When Ta2MnVPt4 [Cmmm] is calculated with DFT-PBEsol, the energy relative to the composition-weighted average of TaMnPt2 and TaVPt2 in their I4/mmm forms is 11.35 meV/atom, the polycrystalline Poisson's ratio ν (Hill average) is 0.281, the longitudinal sound velocity v_l (polycrystalline) is 4.993 km/s, the polycrystalline transverse sound velocity is 2.755 km/s and the elastic Debye temperature θ_D is 372.6 K.